V_N near the SiO2/GaN(1-100) interface, GaN side of interface 2, depth 3.4 Å, 4 Ga first neighbours; r2SCAN (remark: one site in one model; a metastable level in HSE06; the same calculation in HSE06 missed its lab check); +3/+2 CTL relative to the GaN VBM 0.03 eV
an N dangling bond (backed by two Si) near the interface of Si3N4 on the polar faces of GaN, 3.4 Å into the amorphous Si3N4 from interface 2, the N face, (000-1), of GaN against Si3N4; HISS (remark: one site in one model; the defect moves or rebonds away from this site; the same calculation in HSE06 missed its lab check); +1/0 CTL relative to the GaN VBM 1.54 eV
interstitial H near the interface of Al2O3 on GaN(0001), 3.7 Å into the amorphous Al2O3 from interface 1, the Ga face, (0001), of GaN against Al2O3, bonded to 1 O at charge +1, bonded to 1 Al at charge -1; r2SCAN (remark: one site in one model; a metastable level in HSE06; the same calculation in HSE06 missed its lab check); 0/-1 CTL relative to the GaN VBM 0.54 eV
H interstitial near the interface of pseudomorphic Al0.25Ga0.75N with GaN(0001), depth 2.7 Å in GaN from interface 1 between Ga-face (0001) GaN and Al0.25Ga0.75N, coordinated by 1 N at q = +1, by 3 Ga at q = -1; r2SCAN (remark: one site in one model; a metastable level in HSE06; the same calculation in HSE06 missed its lab check); 0/-1 CTL relative to the GaN VBM 1.49 eV